First-principles data

Compound, Symmetry, Case, Functional, "E_rel (reference: R3m ordering, 29% unlike pairs) [meV per atom]"
Ga3Al4As7, R3m, "ordering with R3m symmetry, 43% of pairs unlike", PET-OMAD-S+D3(BJ) (machine-learned potential), 0.907
Zn7S4Se3, R3m, "ordering with R3m symmetry, 14% of pairs unlike", PBEsol, -0.153